{"formula": "GdNiIr4", "sg": "#47", "xc": "DFT (r2SCAN)", "G [GPa]": 99, "Young's modulus (Y) [GPa]": 261}
{"formula": "Lu2Cr15Al2", "sg": "R-3m", "xc": "DFT (PBE)", "G [GPa]": 57, "Young's modulus (Y) [GPa]": 155}